First-principles data

HSE06 hybrid DFT run on tetragonal CuGa₂AsS₂ (I4̄m2, no. 119) finished: calculated direct band gap = 1.14 eV, calculated fundamental gap including spin–orbit effects = 1.12 eV, ρ_calc = 4.67 g cm⁻³, signed distance to the hull of all other phases (positive above) = 40 meV per atom
r2SCAN meta-GGA run on tetragonal Ta₄ZnB (P4/nbm, no. 125) finished: ρ_calc = 14.74 g cm⁻³, signed distance to the hull of all other phases (positive above) = 112 meV per atom, cohesive energy per atom = 6.83 eV atom⁻¹, DOS at the Fermi level = 0.46 per eV per atom
HSE06 with spin-orbit coupling where it matters, at 300 K run on orthorhombic Zn₂GeO₄ (Pnma, no. 62) finished: HSE06 electron DOS mass = 0.33 mₑ
r2SCAN meta-GGA run on tetragonal Hf₅N₄ (I4/m, no. 87), (001) surface plane finished: WF = 2.70 eV